Calculated properties

rev-vdW-DF2 gives the reaction MoCl4(gas) + 4 SiH3N(CH3)2(gas) ⟶ MoSi2(solid) + 4 HN(CH3)2(gas) + 2 SiCl2(gas) + 4 H2(gas) (remark: this method missed its lab check, putting depositions too far uphill) a ΔE_rxn (electronic) of -0.66 eV, a Gibbs reaction energy at 200 °C, all gases at 1 bar each of -3.40 eV, a Gibbs reaction energy at 300 °C, all gases at 1 bar each of -3.98 eV and a Gibbs reaction energy at 400 °C, all gases at 1 bar each of -4.55 eV.